{"compound": "tetragonal diiron arsenide", "system": "Ge-on-As substitution, 12.5% Ge", "method": "PBE", "a-axis length [Å]": 3.670, "unit-cell parameter c [Å]": 5.804, "average distance from the dopant site to its 9 nearest neighbors [Å]": 2.487, "change in cell volume per atom [%]": 0.246}
{"compound": "tetragonal Pb2SSe", "space_group": "P4/nmm, no. 129", "system": "(100) slab, 8.6 Å film", "method": "LDA", "remark": "doubtful: it includes the strain energy of another functional's geometry", "surface formation energy [J m⁻²]": 0.40}
{"compound": "monoclinic NbTaBi2O8", "space_group": "Pm, no. 6", "method": "PBEsol", "conduction-band effective mass [m0]": 1.07}
{"compound": "tetragonal germanium disulfide (GeS2)", "space_group": "P42/nmc, no. 137", "system": "2D sheet, 4 layers", "method": "PET-OMAD-S+D3(BJ) (machine-learned potential)", "cleaving energy [J m⁻²]": 0.49}
{"compound": "tetragonal BiInCa4", "space_group": "P4mm, no. 99", "system": "Hf-on-Ca substitution (next to 1 Bi, 8 Ca and 4 In), 1 in 16", "method": "PBE", "substitution energy [eV]": 2.25}
{"compound": "monoclinic Ti3ZrS4O4", "space_group": "Cm, no. 8", "method": "r2SCAN", "remark": "doubtful: it includes the strain energy of another functional's geometry", "formation energy from the elements [eV per atom]": -2.34}
{"compound": "cubic indium (In)", "space_group": "Im-3m, no. 229", "system": "(111) slab, 14.3 Å film", "method": "PET-OMAD-S (machine-learned potential)", "surface formation energy [J m⁻²]": 0.48, "expt.": "In (I4/mmm): mean surface energy = 0.63 J/m² (generally measured just below melting point)"}
{"compound": "orthorhombic MoNb", "space_group": "Cmmm, no. 65", "system": "(100) slab, 6.5 Å film", "method": "PBE", "electronic density of states near the Fermi level (within about 0.2 eV) [states/eV per atom]": 1.920}
{"compound": "orthorhombic WTa", "space_group": "Cmmm, no. 65", "system": "(010) slab, 9.2 Å film", "method": "PBE", "surface formation energy [J m⁻²]": 2.71}
{"compound": "trigonal Ge2Sc2Te5", "space_group": "P-3m1, no. 164", "system": "Hg-on-Sc substitution, 1 in 8", "method": "rev-vdW-DF2", "substitution energy [eV]": 3.05}
{"compound": "tetragonal NiCoFe", "space_group": "I4mm, no. 107", "system": "(100) slab, 5.0 Å film", "method": "LDA", "remark": "doubtful: it includes the strain energy of another functional's geometry", "surface formation energy [J m⁻²]": 3.27}
{"compound": "orthorhombic BiCuS2", "space_group": "Pnma, no. 62", "system": "(100) slab, 9.2 Å film", "method": "PBEsol", "avg. NN distance r_NN [Å]": 2.356, "film thickness (nucleus to nucleus) [Å]": 7.829, "separation of the closest pair of atoms [Å]": 2.184}
{"compound": "C", "space_group": "Fd-3m", "method": "HSE06@PBE", "computed min. direct gap [eV]": 6.903, "expt.": "smallest direct gap = 7.3 eV (diamond)"}
{"compound": "W2MoGe2Si4", "space_group": "Fmm2", "system": "(100) surface, 9.2 Å film", "method": "rev-vdW-DF2", "electronic density of states near the Fermi level (within about 0.2 eV) [states/eV per atom]": 0.586}
{"compound": "rhombohedral AlIn4Sb5", "space_group": "R3m, no. 160", "method": "PET-OMat-S (machine-learned potential)", "volume per atom [Å³/atom]": 35.2}
{"compound": "monoclinic AlGaN2", "space_group": "Cm, no. 8", "system": "(010) slab, 7.9 Å film", "method": "PBE", "EA [eV]": 3.61}
{"compound": "trigonal MoCrN2", "space_group": "P3m1, no. 156", "system": "C-on-N substitution (site 1 of 4), 25% C", "method": "r2SCAN", "remark": "doubtful", "electronic density of states near the Fermi level (within about 0.4 eV) [states/eV per atom]": 0.453}
{"compound": "rhombohedral FeGa3O6", "space_group": "R3, no. 146", "method": "PBE", "maximum local spin moment [Bohr magnetons]": 3.962}
{"compound": "monoclinic MoSTe", "space_group": "Cm, no. 8", "system": "Bi-on-Mo substitution (next to 1 S and 5 Te), 25% Bi", "method": "r2SCAN+D3(BJ)", "a-axis length [Å]": 30.08, "lattice parameter b [Å]": 3.285, "unit-cell parameter c [Å]": 5.835, "average distance from the dopant site to its 6 nearest neighbors [Å]": 2.961, "change in cell volume per atom [%]": 7.545}
{"compound": "Sn3SSe2", "space_group": "P-3m1", "system": "(10-10) surface, 7.2 Å film", "method": "PBE", "remark": "doubtful: it includes the strain energy of another functional's geometry", "surface formation energy [J m⁻²]": 0.17}
{"compound": "MgO", "space_group": "P42/mnm", "system": "Ga substituting for Mg, 1 in 16", "method": "r2SCAN", "remark": "doubtful: it includes the strain energy of another functional's geometry", "substitution energy [eV]": 3.53}
{"compound": "orthorhombic BiCu2SbS4", "space_group": "Pmn21, no. 31", "method": "r2SCAN", "computed largest spacing between adjacent energy levels near the Fermi level [eV]": 0.916, "computed gap between the highest occupied and lowest unoccupied levels [eV]": 0.916}
{"compound": "zinc-blende indium nitride", "system": "(110) slab, 10.6 Å film", "method": "PBEsol", "E_vac − E_VBM [eV]": 5.25}
{"compound": "orthorhombic MoWSi4", "space_group": "Cmmm, no. 65", "method": "LDA", "electronic density of states near the Fermi level (within about 0.2 eV) [states/eV per atom]": 0.088}
{"compound": "HfTiV2O8", "space_group": "Immm", "method": "r2SCAN", "remark": "doubtful: it includes the strain energy of another functional's geometry", "formation energy from the elements [eV per atom]": -3.09}
{"compound": "In2Ga3PAs4", "space_group": "R3m", "system": "(11-20) surface, 8.2 Å film", "method": "HSE06+D3(BJ)", "E_vac − E_VBM [eV]": 5.41}
{"compound": "tetragonal AlZnMn2", "space_group": "P4/mmm, no. 123", "method": "PBEsol", "incompressibility [GPa]": 133}
{"compound": "Si5Ge4Sn", "space_group": "R3m", "system": "Sb substituting for Ge (next to 4 Si), 25% Sb", "method": "r2SCAN", "a-axis length [Å]": 4.032, "unit-cell parameter c [Å]": 50.40, "average distance from the dopant site to its 4 nearest neighbors [Å]": 2.624, "change in cell volume per atom [%]": 5.464}
{"compound": "MoVS4", "space_group": "P-6m2", "method": "PBE+D3(BJ)", "electronic density of states near the Fermi level (within about 0.4 eV) [states/eV per atom]": 0.293, "spin polarization ratio near the Fermi energy [%]": -19.14, "maximum local spin moment [Bohr magnetons]": 0.693}
{"compound": "tetragonal dimanganese antimonide", "system": "Sn-on-Sb substitution, 1 in 8", "method": "r2SCAN", "remark": "not the ground state; doubtful: two programs disagree under PBEsol", "electronic density of states near the Fermi level (within about 0.4 eV) [states/eV per atom]": 0.585, "spin polarization ratio near the Fermi energy [%]": -35.69, "total spin moment per cell [Bohr magnetons]": 60.61}
{"compound": "hexagonal MoW2NbS8", "space_group": "P-6m2, no. 187", "system": "neutral S vacancy (site 2 of 4), 36-atom cell", "method": "PBE+D3(BJ)", "mean outward relaxation of the nearest neighbours around the defect [Å]": 0.058, "maximum atomic displacement in the host lattice [Å]": 0.067}
{"compound": "monoclinic GaAlW2B2", "space_group": "C2, no. 5", "system": "Zn-on-Al substitution, 1 in 5", "method": "r2SCAN", "electronic density of states near the Fermi level (within about 0.4 eV) [states/eV per atom]": 0.189}